compound & system & method & remark & absolute IR intensity A per cell (E-field perpendicular to the surface) [km/mol] \\
\hline
fluorinated monoclinic ZrO2(-111), with 18.0 F per nm² & band of the Zr-F stretch of F bonded to two Zr (mixed with the antisymmetric Zr-F stretch of F bonded to three Zr; skeletal bend at Zr bonded to five F and three O; 6 modes per cell), 1.3 nm² surface cell & rev-vdW-DF2 & not checked against measurements; less sure, as it couples to atoms that were held & 57 \\